r2SCAN+DMFT at 600 K with J = 0.2 eV and a fixed double counting, paramagnetic, with an assumed rate for phonons predicts that MnCo3Ge2 [P-3m1] (j: 0.2, double counting: fixed, bands: r2scan, kelvin: 600) has a paramagnet's resistivity at 600 K by DMFT of 116 μΩ cm.